Compound	Symmetry	Case	Method	Result
In2ScN3	#36	+1% uniaxial strain along [001]	MACE-MPA-0 (machine-learned potential)	elastic strain energy 0.600 meV atom⁻¹; σ_uniaxial (tensile > 0) 1.240 GPa
magnesium oxide	#225	+2.4% biaxial strain in the (001) plane	SCAN	elastic strain energy 9.869 meV atom⁻¹; mean biaxial stress (tension positive) 7.117 GPa
K4Cl3Br	#47	-2.4% biaxial strain in the (010) plane	PET-MAD-S 1.6 (machine-learned potential)	elastic strain energy 4.210 meV atom⁻¹; mean biaxial stress (tension positive) -1.096 GPa
tetragonal potassium hexabromostannate	-	+2.4% biaxial strain in the (001) plane	DFT-PBE	elastic strain energy 1.095 meV atom⁻¹; mean biaxial stress (tension positive) 0.218 GPa
wolframite-type ScTaO4	P2/c	-4.5% biaxial strain in the (001) plane, other dimensions held	DFT-PBEsol	elastic strain energy 65.57 meV atom⁻¹; mean biaxial stress (tension positive) -21.55 GPa
BST50	#38	+0.75% uniaxial strain along [001]	PET-MAD-S 1.6 (machine-learned potential)	elastic strain energy 0.259 meV atom⁻¹; σ_uniaxial (tensile > 0) 0.843 GPa
WTeMo2O12	#75	-2.25% biaxial strain in the (100) plane	PET-OMat-S (machine-learned potential)	elastic strain energy 12.93 meV atom⁻¹; mean biaxial stress (tension positive) -7.076 GPa
iron	#225	+0.8% biaxial strain in the (001) plane	EAM (force field)	elastic strain energy 0.370 meV atom⁻¹; mean biaxial stress (tension positive) 0.586 GPa
Ti3Ba4O10	#64	-2.25% uniaxial strain along [010], other dimensions held	DFT-PBEsol	elastic strain energy 5.787 meV atom⁻¹; σ_uniaxial (tensile > 0) -6.099 GPa
MgZn2O3	P3m1	+1.5% biaxial strain in the (0001) plane	DFT (LDA)	elastic strain energy 3.088 meV atom⁻¹; mean biaxial stress (tension positive) 2.790 GPa
C14 Fe2Nb	-	-4.5% biaxial strain in the (0001) plane	MEAM (force field)	elastic strain energy 52.13 meV atom⁻¹; mean biaxial stress (tension positive) -14.78 GPa
Zn3InGaO6	R3m	+3% uniaxial strain along [0001]	MACE-MPA-0 (machine-learned potential)	elastic strain energy 5.731 meV atom⁻¹; σ_uniaxial (tensile > 0) 5.045 GPa
Hf2SSe2Te	-	ultrathin sheet, +1.6% biaxial strain in its plane	DFT-PBEsol	elastic strain energy 4.453 meV atom⁻¹; average in-plane stress (tensile positive) 1.156 N/m
MnLiF3	#148	-1% biaxial strain in the (11-20) plane	PET-OMat-S (machine-learned potential)	elastic strain energy 0.622 meV atom⁻¹; mean biaxial stress (tension positive) -0.846 GPa
TaCl2I2	#71	+6.75% shear strain between [010] and [100]	r²SCAN+D3(BJ)	elastic strain energy 3.246 meV atom⁻¹; τ_shear 0.501 GPa
MoTa3	#123	-2.25% biaxial strain in the (001) plane	PET-OMAD-S (machine-learned potential)	elastic strain energy 11.18 meV atom⁻¹; mean biaxial stress (tension positive) -5.209 GPa